Formula	Symmetry	System	Functional	Volume [Å³ per atom]
SrY2S3	No. 164	P-3m1 site ordering, fraction of unlike pairs = 17%	DFT (PBEsol)	22.0
AgCu2PSe4	No. 121	-	PET-MAD-S 1.6+D3(BJ) (machine-learned potential)	21.3
Co7AgCuSn3	No. 44	-	r2SCAN meta-GGA	13.8
Ca2Ni3	No. 164	-	HSE06 hybrid DFT	22.4
Cd4MnPd5	P4/mmm	spins alternating (100) planes	DFT (PBEsol)	16.0
RePd5	Cmmm	+1.2% biaxial strain in the (001) plane	PET-OMat-S (machine-learned potential)	15.2
CaNiSi2	P63/mmc	-	PET-OMat-S (machine-learned potential)	17.6
Sc5PdAl4	P4/mmm	-	r2SCAN meta-GGA	18.9